{"formula": "V_O near the Si4O5N2/Si(001) interface", "case": "0.8 Å into the amorphous Si4O5N2 from interface 1, total charge 0, reaction: among the atoms of Si-Si + HF, a step that breaks F-H and forms Si-F and Si-H", "xc": "RPBE", "remark": "one path at one site in one model; a more direct path may be much lower; an end point may not be fully relaxed; may include a change elsewhere in the stack; more than one step, with one saddle converged; the path dips below its end; the products have a lower arrangement; not checked against measurements", "reverse energy barrier [eV]": 2.90}
{"formula": "cubic TaN(100), initially unterminated, after 7.8 N/nm² were exchanged for 2 O each", "case": "simulation cell with a 0.77 nm² cross-section parallel to the surface", "xc": "r2SCAN+rVV10", "remark": "a rebuilt layer, which a real surface needn't reach; from a provisional projection; r2SCAN+rVV10's magnetism here may be an artefact; the slab may be too thin; the starting surface has a lower form", "average O–Ta ICOHP of added O bonded to 2 Ta [eV]": -6.94, "mean ICOBI per O–Ta bond, added O with 2 Ta neighbours": 0.90}
{"formula": "amorphous InGaZnO4 with 6.9 OH/nm²", "case": "band of the O-H stretch of hydrogen-bonded OH bonded to Ga (one mode per cell) at the reacting site before the step O-ZrCl3* + H2O → O-ZrCl2(OH)* + HCl (earlier: ZrCl4 binds at O-H and loses Cl as HCl), cell covering 1.2 square nanometres", "xc": "rev-vdW-DF2", "remark": "not checked against measurements; one small patch, and a learned potential made the glass; other bonds also changed, which the equation doesn't show", "per-cell infrared absorption intensity for light polarized normal to the surface [km/mol]": 0.8}
{"formula": "substitutional P at a Si site of the coincidence interface joining Si-terminated NiSi2(111) to N-terminated TiN(111)", "case": "site of lowest segregation energy, one solute atom per 0.88 nm², near-coincidence match of 7:12 surface cells, in-plane rotation 10.9°, misfit accommodated by straining TiN -2.8% and -2.8%", "xc": "r2SCAN", "remark": "an idealized interface, with no sites tried inside the TiN", "closest P-Ni separation at the solute atom [angstrom]": 2.18, "closest P-Si separation at the solute atom [angstrom]": 2.30, "closest P-N separation at the solute atom [angstrom]": 2.99, "Bader partial charge of the P impurity atom [e]": -0.68, "Voronoi atomic volume of segregated P [Å^3]": 13.4}